DFT results

Within HSE06 hybrid DFT, a sheet of MnCdCl4 (on the lattice of MgCdCl4) is found to have an electron affinity of 3.17 eV.
rhodochrosite (CMnO3) was studied in SCAN, where its calculated band gap equals 3.38 eV.
trigonal In6N5P [#156] (ε_biax = -0.8% in the (0001) plane) was studied in r2SCAN meta-GGA, where its calculated band gap equals 0.00 eV.
Within PBE+D3(BJ), Al2PAs [Cc] (remark: doubtful: it includes the strain energy of another functional's geometry) is found to have a formation energy of -0.49 eV/atom.
Experimentally, Ba0.5Sr0.5TiO3 (alloy, Pm-3m) has an optical gap of 3.05 eV (film, spin-coated at 5500 rpm on Si(100), annealed 850 C, reflectance Tauc plot). Within HSE06 hybrid DFT, monoclinic BaO6SrTi2 [#6] ([100] axis strained by +3%, remaining dimensions unchanged) is found to have a calculated band gap of 3.62 eV.
Within GGA-PBEsol, GaScO3 [C2/m] is found to have a mean electron effective mass of 1.15 m_e.
hexagonal HfN2Nb [#187] was studied in GGA-PBEsol, where its density of states within about 0.2 eV of the Fermi level equals 0.337 states/eV per atom and its mean Fermi velocity equals 4.695 10⁵ m/s.
In experiments on unstrained Pd (Fm-3m), the density is 12 g/cm³ (at STP). Within GGA-PBEsol, Pd [Fm-3m] (-2% biaxial strain in the (110) plane) is found to have a density of 12.34 g/cm³, a mean distance to the nearest neighbour of 2.684 Å, a shortest distance from Pd to its first shell of neighbours of 2.684 Å, a longest distance from Pd to its first shell of neighbours of 2.811 Å and a strain normal to the (110) plane of 2.644 %.